Br4 Cs1 K1 Rb2 (P2/m, No. 10) was studied in r2SCAN+rVV10, where its electron occupation of the 4p subshell per bromine atom equals 5.8 and its occupied Br 4p band center relative to the valence band maximum equals -0.41 eV.